First-principles data

HSE predicts that the (001) surface of YPdAl (space group Pnma) (7.7 Å film) has a DOS near E_F (about ±0.2 eV) of 0.623 states/eV per atom.
GGA-PBEsol gives a (100) film of PdPb₂ (roughly 14 Å in thickness, outermost Pb sites occupied by Sn) (remark: doubtful) a DOS near E_F (about ±0.2 eV) of 0.590 states/eV per atom.
PBEsol+SOC predicts that TaCo₂In (space group Fm3̄m, no. 225) has a DOS near E_F (about ±0.2 eV) of 0.425 states/eV per atom, a highest spin moment of any atom of 1.009 μB and a maximum absolute site-resolved orbital moment m_orb of 0.066 μB.
r²SCAN predicts that AuCuSnBi (space group P3m1, no. 156) has a DOS near E_F (about ±0.2 eV) of 0.426 states/eV per atom.
vdW-DF3-opt1 gives CoAl₂Si₂ (space group C2/m, no. 12) a DOS near E_F (about ±0.2 eV) of 0.290 states/eV per atom.
r²SCAN gives a FeNbGe₂(1 0 0) slab (space group P4/nmm, no. 129) (5.4 Å thick film) a DOS near E_F (about ±0.2 eV) of 0.593 states/eV per atom, a DOS spin polarization near E_F of -17.74 % and a highest spin moment of any atom of 3.030 μB.
HSE gives the (100) surface of Ca6Mg5Al (space group Immm) (8.2 Å film) a DOS near E_F (about ±0.2 eV) of 0.649 states/eV per atom.
HSE gives the (001) surface of Mo3Pd2N (space group P4132) (6.8 Å film) a DOS near E_F (about ±0.2 eV) of 0.501 states/eV per atom.
r²SCAN gives the (10-10) surface of SrAl (space group P63/mmc) (7.7 Å film) a DOS near E_F (about ±0.2 eV) of 1.099 states/eV per atom.
r²SCAN gives a Nb₃WC₄(112̄0) slab (space group R3̄m, no. 166) (6.3 Å thick film) (remark: doubtful) a DOS near E_F (about ±0.2 eV) of 0.488 states/eV per atom.
optB88-vdW predicts that a TiNb₂Ga₄(1 0 1) slab (space group I4/mmm, no. 139) (12.6 Å thick film) has a DOS near E_F (about ±0.2 eV) of 0.561 states/eV per atom.
r²SCAN predicts that a ScHfSn(1 0 0) slab (space group P4/nmm, no. 129) (12.5 Å thick film) has a DOS near E_F (about ±0.2 eV) of 0.882 states/eV per atom.
HSE predicts that PtAl4Ge (space group P4/mmm) has a DOS near E_F (about ±0.2 eV) of 0.179 states/eV per atom.
r²SCAN predicts that the (110) surface of NbPdSi (space group Pnma) (8.1 Å film) has a DOS near E_F (about ±0.2 eV) of 0.623 states/eV per atom.
BLYP gives a SrRhCoSi₂(1 0 0) slab (space group I4̄m2, no. 119) (6.0 Å thick film) (remark: doubtful) a DOS near E_F (about ±0.2 eV) of 0.615 states/eV per atom.
HISS gives a CrB-type zirconium monosilicide(1 0 0) slab (11.2 Å thick film) a DOS near E_F (about ±0.2 eV) of 0.460 states/eV per atom.
r²SCAN gives a (110) film of Y₅PdTe₄ (with a thickness of about 13 Å, orientation given in the ordered crystal's own axes) a DOS near E_F (about ±0.2 eV) of 0.815 states/eV per atom.
LDA gives Mg₃RhAl₃Si₂ (space group P6̄2m, no. 189) (remark: doubtful) a DOS near E_F (about ±0.2 eV) of 0.376 states/eV per atom.
r²SCAN predicts that an AgMnSe₂(112̄0) slab (space group R3m, no. 160) (5.5 Å thick film) (remark: not the ground state) has a DOS near E_F (about ±0.2 eV) of 0.271 states/eV per atom, a DOS spin polarization near E_F of 100 % and a highest spin moment of any atom of 4.205 μB.
LDA predicts that a tetragonal zirconium trialuminide(1 0 0) slab (6.0 Å thick film) has a DOS near E_F (about ±0.2 eV) of 0.715 states/eV per atom.
r²SCAN gives a WFe₂Al(1 1 0) slab (space group P4/mmm, no. 123) (12.1 Å thick film) a DOS near E_F (about ±0.2 eV) of 0.916 states/eV per atom.
HSE predicts that Au5Cu (space group P-62m) has a DOS near E_F (about ±0.2 eV) of 0.251 states/eV per atom.
HSE gives a Ti₄FeRh(1 1 0) slab (space group P4/mmm, no. 123) (6.4 Å thick film) a DOS near E_F (about ±0.2 eV) of 0.832 states/eV per atom.
GGA-PBEsol predicts that a Nb₅IrRh₄(1 1 0) slab (space group P4/mmm, no. 123) (6.0 Å thick film) has a DOS near E_F (about ±0.2 eV) of 1.043 states/eV per atom.
r²SCAN predicts that Sr₂ZnGeN (space group P2₁/m, no. 11) has a DOS near E_F (about ±0.2 eV) of 0.521 states/eV per atom.
r2SCAN+SOC gives the (10-10) surface of Mg3Y3Au2Cu (space group P-62m) (19.6 Å film) a DOS near E_F (about ±0.2 eV) of 0.776 states/eV per atom.
HSE predicts that the (001) surface of FePdSb4 (space group P21/c) (6.4 Å film) has a DOS near E_F (about ±0.2 eV) of 0.306 states/eV per atom, a DOS spin polarization near E_F of 3.97 % and a highest spin moment of any atom of 2.776 μB.
HSE predicts that a Ta₃IrRh₂(1 0 1) slab (space group P4/mmm, no. 123) (8.3 Å thick film) has a DOS near E_F (about ±0.2 eV) of 0.674 states/eV per atom.
r²SCAN predicts that a Pd₅Se(0 1 0) slab (space group C2/m, no. 12) (4.3 Å thick film) has a DOS near E_F (about ±0.2 eV) of 0.851 states/eV per atom.
r²SCAN predicts that an YAu₃Ga₂(1 1 0) slab (space group C2/m, no. 12) (8.5 Å thick film) has a DOS near E_F (about ±0.2 eV) of 0.434 states/eV per atom.
GGA-PBEsol gives a PtNi₂CuAl₄(1 1 0) slab (space group P4mm, no. 99) (6.2 Å thick film) (remark: doubtful) a DOS near E_F (about ±0.2 eV) of 0.486 states/eV per atom.
BEEF-vdW predicts that a (110) film of HfIrSn (slab thickness of about 9 Å) has a DOS near E_F (about ±0.2 eV) of 0.970 states/eV per atom.